Computed values

[transition-state theory on optB88-vdW//r2SCAN+rVV10] methylated amorphous SiO2 (a model of SiOCH), with 2.8 Si-CH3 and 1.4 OH per nm², AsH3 adsorbed, 1.45 nm² cell (remark: not checked against measurements; one patch of a glass that a learned potential made; the slab may have a lower form): Arrhenius activation energy of molecular desorption (250 °C) = 0.34 eV, log10 of the rate constant of molecular desorption in s⁻¹ (150 °C) = 10.2, log10 of the rate constant of molecular desorption in s⁻¹ (250 °C) = 11.0, log10 of the rate constant of molecular desorption in s⁻¹ (350 °C) = 11.5, log10 of the rate constant of molecular desorption in s⁻¹ (450 °C) = 11.9
[transition-state theory on optB88-vdW//r2SCAN+rVV10] β-Si₃N₄(0001) with 6.0 OH/nm² and 6.0 NH/nm², acetylacetone (enol) adsorbed, A = 1.50 nm² per cell (remark: not checked against measurements; the slab has a lower form): Arrhenius activation energy of molecular desorption (250 °C) = 0.77 eV, log10 of the rate constant of molecular desorption in s⁻¹ (150 °C) = 7.9, log10 of the rate constant of molecular desorption in s⁻¹ (250 °C) = 9.7, log10 of the rate constant of molecular desorption in s⁻¹ (350 °C) = 10.9, log10 of the rate constant of molecular desorption in s⁻¹ (450 °C) = 11.7
[transition-state theory on rev-vdW-DF2//r2SCAN+rVV10] amorphous Al2O3 with 7.2 OH per nm², Mo(CO)6 adsorbed on a full inhibitor layer of pyridine (bound by pyridine → pyridine*; 0.9 per nm²), 1.11 nm² cell (remark: not checked against measurements; one patch of a glass that a learned potential made; the slab has a lower form; with estimated vibrations): Arrhenius activation energy of molecular desorption (250 °C) = 0.59 eV, log10 of the rate constant of molecular desorption in s⁻¹ (150 °C) = 9.4, log10 of the rate constant of molecular desorption in s⁻¹ (250 °C) = 10.8, log10 of the rate constant of molecular desorption in s⁻¹ (350 °C) = 11.7
[transition-state theory on optB88-vdW//r2SCAN+rVV10] bare W(110), tetrakis(dimethylamido)hafnium adsorbed on a full inhibitor layer of chlorotrimethylsilane (bound by SiMe3Cl → SiC3H9* + Cl*; 2.0 per nm²), 1.48 nm² cell (remark: not checked against measurements; the inhibitors move aside, over an unknown barrier; with estimated vibrations): Arrhenius activation energy of molecular desorption (250 °C) = 1.02 eV, log10 of the rate constant of molecular desorption in s⁻¹ (150 °C) = 6.9, log10 of the rate constant of molecular desorption in s⁻¹ (250 °C) = 9.2, log10 of the rate constant of molecular desorption in s⁻¹ (350 °C) = 10.8
[transition-state theory on optB88-vdW//r2SCAN+rVV10] bare Ru(0001), trichloro(cyclopentadienyl)hafnium adsorbed on a full inhibitor layer of aniline (bound by aniline → C6H6N* + ½ H2; 1.9 per nm²), 1.57 nm² cell (remark: not checked against measurements; with estimated vibrations): Arrhenius activation energy of molecular desorption (250 °C) = 2.13 eV, log10 of the rate constant of molecular desorption in s⁻¹ (150 °C) = -6.2, log10 of the rate constant of molecular desorption in s⁻¹ (250 °C) = -1.4, log10 of the rate constant of molecular desorption in s⁻¹ (350 °C) = 1.9